DFT-r2SCAN gives a neutral Sc antisite on the Zn site (Sc_Zn) in tetragonal ZnPd4Sc5 (P4/mmm, #123) (periodic cell with 40 atoms) a mean density of states in a window of roughly ±0.4 eV centred on E_F of 0.787 states/eV per atom.

DFT-HSE06 gives tetragonal InNi5Te (P4/mmm, #123) a mean density of states in a window of roughly ±0.4 eV centred on E_F of 0.388 states/eV per atom.

DFT-PBEsol gives Mn substituting for Ni (site 1 of 2) in RhNi3Al4 (P4/mmm) (1 in 12) a mean density of states in a window of roughly ±0.4 eV centred on E_F of 0.488 states/eV per atom.

DFT-r2SCAN predicts that Co3GaIn3 (R-3m) has a mean density of states in a window of roughly ±0.4 eV centred on E_F of 0.540 states/eV per atom, a near-E_F spin polarization of -5.32 % and a largest atomic spin magnetic moment of 0.614 μ_B.

r²SCAN+D3(BJ)-ATM gives S at the N position (S_N) (site 2 of 2) in rhombohedral Hf8CN4 (R-3m, #166) (substituted fraction x = 1/8) a mean density of states in a window of roughly ±0.4 eV centred on E_F of 0.427 states/eV per atom.

DFT-r2SCAN gives Sb at the P position (Sb_P) (6-fold site) in monoclinic tungsten diphosphide (substituted fraction x = 1/24) a mean density of states in a window of roughly ±0.4 eV centred on E_F of 0.314 states/eV per atom.

DFT-PBEsol predicts that tetragonal Ni3Pt2Fe3 (P4mm, #99) has a mean density of states in a window of roughly ±0.4 eV centred on E_F of 1.018 states/eV per atom, a near-E_F spin polarization of -36.55 % and a largest atomic spin magnetic moment of 2.887 μ_B.

DFT-PBEsol predicts that a neutral Nb-on-Ge antisite in NbGe2 (P6422) (27-atom cell) has a mean density of states in a window of roughly ±0.4 eV centred on E_F of 0.392 states/eV per atom.

DFT-PBEsol predicts that orthorhombic Mo15Sr (Cmmm, #65) (pair arrangement: intermediate) has a mean density of states in a window of roughly ±0.4 eV centred on E_F of 0.673 states/eV per atom.

optPBE-vdW gives Ga at the Sn position (Ga_Sn) in tetragonal Sn2CuPd9 (P4/mmm, #123) (substituted fraction x = 1/4) a mean density of states in a window of roughly ±0.4 eV centred on E_F of 0.853 states/eV per atom.

DFT-r2SCAN gives Ti at the Zr position (Ti_Zr) (8-fold site) in hexagonal Ir3Zr5 (P63/mcm, #193) (substituted fraction x = 1/20) a mean density of states in a window of roughly ±0.4 eV centred on E_F of 0.829 states/eV per atom.

DFT-HSE06 gives Sn at the Al position (Sn_Al) in orthorhombic AlCu3Ni4 (Pmm2, #25) (substituted fraction x = 1/4) a mean density of states in a window of roughly ±0.4 eV centred on E_F of 0.477 states/eV per atom.

r²SCAN+rVV10 gives tetragonal Co2RhNb2 (P4/mbm, #127) a mean density of states in a window of roughly ±0.4 eV centred on E_F of 0.801 states/eV per atom.

DFT-HSE06 predicts that tetragonal Cr5V3 (P4/mmm, #123) has a mean density of states in a window of roughly ±0.4 eV centred on E_F of 0.528 states/eV per atom.

DFT-r2SCAN gives trigonal IrMn8Nb3 (P3m1, #156) a mean density of states in a window of roughly ±0.4 eV centred on E_F of 1.168 states/eV per atom.

r²SCAN+rVV10 gives a neutral Ca interstitial in Ca3La2 (R-3m) (35-atom cell) a mean density of states in a window of roughly ±0.4 eV centred on E_F of 1.263 states/eV per atom.